{"compound": "bare Mo(110)", "system": "Br atom (bonded to 3 Mo of the surface; one of 2 alike) of reacted Br2 (split into 2 × Br (on Mo)), coverage 0.89 per nm²", "method": "RPBE ΔSCF on r2SCAN+rVV10 geometries", "remark": "other products may be lower", "Br 3d5/2 core-level binding energy relative to E_F (calibrated against one experimental peak) [eV]": 69.71}
{"compound": "clean Cu(111)", "system": "Br atom (in Br2Sn; bonded to Sn, and to 3 Cu of the surface; one of 2 alike) of reacted SnBr4 (split into Br2Sn (on Cu) and 2 × Br (on Cu)), coverage 1.14 per nm²", "method": "PBEsol ΔSCF on r2SCAN+rVV10 geometries", "remark": "its lab check passed, but had no case like this; other products may be lower", "Br 3d5/2 core-level binding energy relative to E_F (calibrated against one experimental peak) [eV]": 68.98}
{"compound": "clean Rh(111)", "system": "Br atom (in BrSi; bonded to Si) of reacted SiBr4 (split into BrSi (on Rh) and 3 × Br (on Rh)), coverage 1.01 per nm²", "method": "PBEsol ΔSCF on r2SCAN+rVV10 geometries", "remark": "its lab check passed, but had no case like this; other products may be lower", "Br 3d5/2 core-level binding energy relative to E_F (calibrated against one experimental peak) [eV]": 69.36}
{"compound": "α-cristobalite SiO2(101) with 4.9 single silanols per nm²", "system": "Br atom (bonded to Al) of intact adsorbed AlBr3, coverage 0.61 per nm²", "method": "HSE06 ΔSCF on r2SCAN+rVV10 geometries", "remark": "its lab check passed, but had no case like this", "Br 3d5/2 core ionization energy (relative to the vacuum level of the surface with no adsorbate, calibrated using one experimental peak) [eV]": 74.90}
{"compound": "Ir(111) slab with a p(2×2) array of O adatoms in threefold fcc positions (¼ monolayer)", "system": "Br atom (bonded to Br, and to Ir of the surface) of intact adsorbed Br2, coverage 0.98 per nm²", "method": "r2SCAN ΔSCF on r2SCAN+rVV10 geometries", "remark": "at best metastable, as a reacted form is lower", "Br 3d5/2 core-level binding energy relative to E_F (calibrated against one experimental peak) [eV]": 68.77}
{"compound": "clean RuAl(110) slab", "system": "Br atom (bonded to Si; one of 2 alike) of intact adsorbed SiBr4, coverage 1.00 per nm²", "method": "RPBE ΔSCF on r2SCAN+rVV10 geometries", "remark": "its lab check passed, but had no case like this; at best metastable, as a reacted form is lower; a charge-transfer final state, so the main line may lie higher", "Br 3d5/2 core-level binding energy relative to E_F (calibrated against one experimental peak) [eV]": 70.29}
{"compound": "hydroxylated α-Al2O3(0001), with 15.3 bridging OH per nm²", "system": "Br atom (bonded to Al; accepting an H bond from O; one of 3 alike) of intact adsorbed AlBr3, coverage 0.73 per nm²", "method": "r2SCAN ΔSCF on r2SCAN+rVV10 geometries", "remark": "its lab check passed, but had no case like this", "Br 3d5/2 core ionization energy (relative to the vacuum level of the surface with no adsorbate, calibrated using one experimental peak) [eV]": 72.24}
{"compound": "AlN(10-10), with one NH2 on each top Al and one H on each top N", "system": "Br atom (in AlBr2; bonded to Al; accepting 3 H bonds from N; one of 2 alike) of the adsorbed product of the step N-H* + AlBr3 → N-AlBr2* + HBr, coverage 1.08 per nm²", "method": "r2SCAN ΔSCF on r2SCAN+rVV10 geometries", "remark": "its lab check passed, but had no case like this; the product may have lower forms", "Br 3d5/2 core ionization energy (relative to the vacuum level of the surface with no adsorbate, calibrated using one experimental peak) [eV]": 73.24}
{"compound": "β-Si3N4(0001) slab terminated by 6.0 NH2 and 6.0 NH per square nanometer of surface", "system": "Br atom (bonded to Br, and to N of the surface; accepting an H bond from N) of intact adsorbed Br2, coverage 0.67 per nm²", "method": "r2SCAN ΔSCF on r2SCAN+rVV10 geometries", "remark": "its lab check passed, but had no case like this; less sure, as electrons probably drifted into a level that the hole pulls down", "Br 3d5/2 core ionization energy (relative to the vacuum level of the surface with no adsorbate, calibrated using one experimental peak) [eV]": 73.84}
{"compound": "clean NiAl(110) slab", "system": "Br atom (bonded to Al and 2 Ni of the surface; one of 2 alike) of reacted Br2 (split into 2 × Br (on Al and Ni)), coverage 1.08 per nm²", "method": "PBEsol ΔSCF on r2SCAN+rVV10 geometries", "remark": "its lab check passed, but had no case like this; other products may be lower", "Br 3d5/2 core-level binding energy relative to E_F (calibrated against one experimental peak) [eV]": 69.34}
{"compound": "OH-terminated m-HfO2(-111) (terminal OH: 2.3 nm⁻², bridging OH: 2.3 nm⁻²)", "system": "Br atom (in Br3Hf; bonded to Hf, and to Hf of the surface; one of 2 alike) of reacted HfBr4 (split into Br3Hf (on Hf and O) and Br (on Hf)), coverage 0.76 per nm²", "method": "r2SCAN ΔSCF on r2SCAN+rVV10 geometries", "remark": "its lab check passed, but had no case like this; other products may be lower", "Br 3d5/2 core ionization energy (relative to the vacuum level of the surface with no adsorbate, calibrated using one experimental peak) [eV]": 74.19}
{"compound": "0.25 ML O(hcp)/Ru(0001)-(2×2)", "system": "Br atom (bonded to Hf) of intact adsorbed HfBr4, coverage 0.99 per nm²", "method": "PBEsol ΔSCF on r2SCAN+rVV10 geometries", "remark": "its lab check passed, but had no case like this; partly dissociated, with a bond stretched by over 18%; a bond of the surface opens", "Br 3d5/2 core-level binding energy relative to E_F (calibrated against one experimental peak) [eV]": 68.82}